DFT results

We ran MACE-MPA-0+D3(BJ) (machine-learned potential) on SnGe2SiO8 (Pmmm) (-1% uniaxial strain along [010]) and found that its energy relative to the unstrained cell is 1.253 meV/atom and its uniaxial stress, positive in tension is -4.124 GPa.